Simulation summary

HfTiTa4 (F-43m), same cell size and shape as HfZrTa4 by r2SCAN+rVV10+SOC => calculated band gap Eg 0.00 eV
CsCl-type BaTe, (001) in-plane biaxial strain of -0.5% by DD-RSH-CAM => calculated minimum direct energy gap 1.724 eV
Ba4AsI5 (C2/m) by DFT-r2SCAN (remark: doubtful) => average electron effective mass 0.53 m₀
Zr4RuAlN2 (P-6m2) by TM (remark: doubtful: it includes the strain energy of another functional's geometry) => heat of formation -1.08 eV/atom
Zr2S (P6_3/mmc), [0001] axis strained uniaxially by +1.5% by DFT-HSE06 => V/N 20.3 Å³ per atom
Bi4Te4SeS (P2/m) by r2SCAN+D3(BJ) => V/N 32.4 Å³ per atom
YScZn2 (P4/mmm) by DFT-r2SCAN => V/N 20.5 Å³ per atom
Ga4N3P (Pm) by r2SCAN0 => V/N 13.1 Å³ per atom
VPd2Cu (I4/mmm) by DFT-PBEsol => net magnetization 0.00 μ_B/atom
Nb2MnRu (Fm-3m) by revTPSS => heat of formation -0.12 eV/atom
CoPd7 (I4/mmm) by EAM (force field) => V/N 14.3 Å³ per atom
Ag3Te2 (P4mm) by DFT-r2SCAN => bulk resistivity at room temperature 39.9 micro-ohm cm